Calculated properties

ωB97M-V/SMD//B3LYP-D4 with no outer waters predicts that [Pb(H$_{3}$SiO$_{4}$)(OH)(H$_{2}$O)$_{2}$] in water (seesaw, singlet, ligand bound by 1 O, protonated at O ×3; ligand, in any protonation state: silicate) has a Wiberg bond order from Pb to the ligand's O of 0.46, a Wiberg bond order from Pb to hydroxide of 0.50, a lowest Wiberg bond order from Pb to water of 0.18 and a highest Wiberg bond order from Pb to water of 0.19.